Calculated properties

FeLa$_2$O$_6$Pd [R$\bar{3}$, No. 148], (11$\bar{2}$0) surface plane, film thickness 11.3 Å
functional: PET-OMat-S (machine-learned potential)
remark: not the ground state
surface energy: 0.62 J/m2

ordered LaAg$_2$In$_{0.5}$Ga$_{1.5}$ [P$\bar{4}$m2, No. 115], Si-for-In substitution, 1-in-4 replacement
functional: r2SCAN meta-GGA
density of states within about 0.4 eV of the Fermi level: 0.540 states/eV per atom

pyrite-type MgSe$_2$ [Pa$\bar{3}$, No. 205], I-for-Se substitution, 1-in-16 replacement
functional: PBEsol+D3
net spin moment of the cell: 1 μB
largest spin moment on one atom: 0.261 μB

2H-niobium(IV) telluride, neutral Nb vacancy, cell size N$_{atoms}$ = 24
functional: r2SCAN+D3(BJ)
mean outward shift of the defect site's first shell of neighbours: -0.007 Å
largest shift of a host atom: 0.134 Å